Calculated properties

rubidium barium tin selenide Rb$_2$BaSn$_2$Se$_4$ (space group C2/m), P$_\text{Se}$ defect (6-fold site), 1 in 12 by WC (remark: doubtful: it includes the strain energy of another functional's geometry) => ΔE$_{sub}$ 1.92 eV
Zr$_3$Au$_2$Zn$_4$ intermetallic (space group C2/m) by r²SCAN+SOC => mean density of states in a window of roughly ±0.2 eV centred on E$_F$ 0.625 states/eV per atom
lanthanum iridium telluride La$_6$IrTe$_2$ (space group P31m), Cl$_\text{Te}$ defect, 1 in 6 by r2SCAN => mean density of states in a window of roughly ±0.4 eV centred on E$_F$ 0.962 states/eV per atom
Ni$_2$CuGeO$_6$ (space group R3) by HSE06 (remark: doubtful) => maximum local spin moment 1.695 Bohr magnetons
yttrium lutetium aluminum oxide Y$_2$LuAlO$_6$ (space group R$\bar{3}$), H$_\text{i}^{0}$ defect, 30-atom cell, from the pure elements by LDA (remark: doubtful: it includes the strain energy of another functional's geometry) => ΔE$_f$ 2.63 eV
barium molybdenum oxide Ba$_3$MoO$_6$ (space group C2/m), Lu$_\text{Ba}$ defect (6-fold site), 1 in 12 by HSE06 => calculated largest energy gap near the Fermi level 2.553 eV, calculated ε(lowest unoccupied) − ε(highest occupied) 0.026 eV, net spin magnetization integrated over the cell 1 Bohr magnetons, maximum local spin moment 0.309 Bohr magnetons
Ca$_2$SnO$_4$ (calcium orthostannate) (space group Pbam), Pb$_\text{Ca}$ defect, 1 in 8 by optB86b-vdW (remark: doubtful: it includes the strain energy of another functional's geometry) => ΔE$_{sub}$ 4.61 eV
CuAg$_2$SbSe$_4$ (space group I$\bar{4}$2m), Mg$_\text{Ag}$ defect, 1 in 8 by LDA (remark: doubtful: it includes the strain energy of another functional's geometry) => ΔE$_{sub}$ -2.47 eV
HfSn2SiO8 (space group Immm) by PBEsol => directionally averaged hole effective mass (harmonic mean) 1.608 m₀, arithmetic mean of the Voigt and Reuss shear moduli 94.17 GPa, polycrystalline Young's modulus (Hill) 245.7 GPa, Poisson's ratio (Voigt–Reuss–Hill average) 0.305, speed of sound (longitudinal, polycrystalline) 6.878 km/s, aggregate shear-wave velocity V$_S$ 3.644 km/s
MgCa$_5$Te$_5$S (space group Cm) by HSE06 (remark: doubtful: it includes the strain energy of another functional's geometry) => E$_{mix}$ (ref. Ca$_5$MgS$_6$ and Ca$_5$MgTe$_6$, both C2/m) 31.70 meV per atom
MnCo$_3$Al$_4$ intermetallic (space group P4/mmm), (110) slab, 4.0 Å film by r2SCAN (remark: doubtful: it includes the strain energy of another functional's geometry) => surface formation energy 2.19 J m⁻²
NaCl-type tin monoselenide by r2SCAN => maximum zone-centre phonon frequency ω$_{max}$ of the modelled cell 82.14 1/cm
Ga$_7$InSe$_4$S$_4$ (space group Pm), As$_\text{Se}$ defect (site 3 of 4), 1 in 8 by MS1 (remark: doubtful: it includes the strain energy of another functional's geometry) => ΔE$_{sub}$ 1.68 eV
CsAsF$_4$ (cesium tetrafluoroarsenate(III)) (space group C2), (100) slab, 11.4 Å film by HSEsol+SOC => E$_{vac}$ − E$_{VBM}$ 7.71 eV
Y2Fe3Si (space group P63/mmc), Gd substituting for Y, 1 in 12 by PBEsol => ΔE$_{sub}$ 0.15 eV
LiCN (lithium cyanide) (space group Pnma), (010) slab, 9.1 Å film by PBEsol => surface formation energy 0.15 J m⁻²
calcium bismuth tantalum oxide Ca$_2$BiTaO$_6$ (space group R$\bar{3}$), O$_\text{i}^{0}$ defect, 30-atom cell by DD-r²SCANH (remark: doubtful: the cells may differ in a second way, such as a distortion that only some of them made, so their differences needn't come from the stated change) => calculated largest energy gap near the Fermi level 4.548 eV, calculated ε(lowest unoccupied) − ε(highest occupied) 4.548 eV
chalcopyrite zinc germanium arsenide by SOGGA11 => formation energy from the elements -0.08 eV/atom; vs experiment: formation enthalpy -73.2 kJ/mol
CaCu$_2$Al intermetallic, (11$\bar{2}$0) thin film, about 10 Å thick by rev-vdW-DF2 => work function Φ 3.98 eV
Mg$_3$Bi$_2$ (magnesium bismuthide) (space group R$\bar{3}$c), (0001) slab, 11.5 Å film by LAK => calculated VBM–CBM gap 0.77 eV; vs experiment: Mg3Bi2 (amorphous): optical gap 0.42 eV (film, annealed at 200 K, 40.4 at.% Bi, optical absorption)
strontium aluminum silicide Sr$_3$Al$_2$Si$_2$ (space group Immm), Sn$_\text{Si}$ defect, 10% Sn by PBEsol => mean density of states in a window of roughly ±0.4 eV centred on E$_F$ 0.365 states/eV per atom
BaSr2Au3Zn6Ga3 (space group Fmm2) by HSE06 (remark: doubtful: it includes the strain energy of another functional's geometry) => formation energy from the elements -0.42 eV/atom
LiSbF6 (space group R-3), (10-10) surface, 4.5 Å film by r2SCAN => E$_{vac}$ − E$_{CBM}$ 6.38 eV
MgYCu2 (space group Fm-3m), Pd substituting for Cu, 3.12% Pd by r2SCAN => length of lattice vector a 6.622 Å, doped-site bond distance d$_{avg}$, averaged over the 8 nearest neighbours 2.880 Å, ΔV$_{atom}$/V$_{atom}$ 0.205 %